crystal	functional	remark	segregation energy of the defect from the NiAl lattice interior (negative = trapped at the boundary) [eV]
diffusion of the pair of substitutional Co and a vacancy on Ni sites along the Σ5 (310)[001] symmetric tilt grain boundary in CsCl-type NiAl	r2SCAN meta-GGA	not checked against measurements	-0.04